1. GaP, Pd-on-Ga substitution (Pd_Ga), M_tot = 2 μ_B at q = +1, M_tot = 3 μ_B at q = 0: HSE06 (remark: the spin is unsure; such barriers missed their lab check, and real ones can be far lower) Marcus-theory energy barrier to hole capture, initial charge 0 0.00 eV
2. ZnTe, Sn-on-Zn substitution (Sn_Zn), M_tot = 0 μ_B at q = +2, M_tot = 1 μ_B at q = +1: r2SCAN (remark: such barriers missed their lab check, and real ones can be far lower) non-radiative electron-capture barrier by Marcus theory, starting from charge state +2 1.06 eV, height of the crossing point above the initial-state minimum in the configuration coordinate diagram, hole capture at q = +1 0.02 eV, Marcus-theory energy barrier to hole capture, initial charge +1 0.01 eV
3. ZrSiO4 [I41/amd], vacancy of Zr, net spin 1 μB at charge +1 and 0 μB at charge 0: HSE06 (remark: the carrier changes its orbital on the way; such barriers missed their lab check, and real ones can be far lower) Marcus-theory energy barrier to hole capture, initial charge 0 0.01 eV
4. anatase TiO2 [I41/amd], Zn-on-Ti substitution (Zn_Ti), M_tot = 2 μ_B at q = +2, M_tot = 1 μ_B at q = +1: HSE06 (remark: the same atoms are lower as another defect; the carrier changes its orbital on the way; the host also self-traps holes; such barriers missed their lab check, and real ones can be far lower) Marcus-theory energy barrier to hole capture, initial charge +1 0.06 eV